formula	symmetry	case	method	remark	result
4H-SiC	-	Si–F complex (Si_C–F_C), in its lowest form at each charge	HSE06	it may have changed its form; not checked against measurements	change in defect formation energy at +2% biaxial strain in the (001) plane for charge state 0 -794 meV
wurtzite AlN	P63mc	Mg–Mg complex (Mg_Al–Mg_Al), in its lowest form at each charge	HSE06	a charge isn't stable at this strain; not checked against measurements	ΔE_form (+2% biaxial strain, (001) plane, q = +1, EF at VBM) -435 meV
ZrSiO4	I41/amd	La on Zr's site next to Y on Zr's site, in its lowest form at each charge	HSE06	the supercell may bias an open shell's anisotropy; it may have changed its form; not checked against measurements	change in defect formation energy at +2% biaxial strain in the (001) plane for charge state 0 -775 meV